Simulation summary

When Mg2 Pb5 Se2 Te5 (#160) is calculated with HSE06 hybrid DFT, the theoretical smallest direct gap is 1.000 eV.
When Al1 Fe1 O4 (#109) is calculated with DFT (PBEsol), the enthalpy of formation is -1.90 eV atom⁻¹.
When Bi2 Fe1 (#140) (spins up-down-up-down) is calculated with r2SCAN meta-GGA, the net spin moment is 0.00 Bohr magnetons per atom.
When C6H6BIO2 (P-1) (at 1 GPa) is calculated with r2SCAN meta-GGA, the theoretical smallest direct gap is 3.525 eV.